α-HfIN by HSEsol => net moment 0.00 μB per atom
monoclinic Bi2O12Rb3V3 [No. 15] by HSE => calculated least direct gap 4.26 eV, calculated band gap with spin-orbit coupling 3.88 eV
TmTi31C32 [Cm] by r²SCAN => density 5.05 g/cm³, energy above competing phases 98 meV/atom, states at Fermi level 0.16 per eV per atom
orthorhombic F6K2MgNb2O4 (100) surface [No. 42] by HSE06, with the vacuum from r²SCAN+rVV10 => ionisation energy by HSE06 9.11 eV, electron affinity by HSE06 at the most stable face 5.66 eV
tetragonal Cu2Mg3 (211) surface [No. 127] by r²SCAN => surface energy 1.05 J/m²
orthorhombic IrMgNi [No. 74], neutral Mg-site vacancy by r²SCAN => change of the net moment by a vacancy 0.00 μB
orthorhombic SbSc3Te [No. 62] by GGA-PBEsol => volume 23.4 Å³ per atom
orthorhombic Cd3F4HgO2 [No. 73] by r²SCAN+rVV10 => density 7.11 g/cm³, energy above competing phases 41 meV/atom, cohesive energy 3.23 eV/atom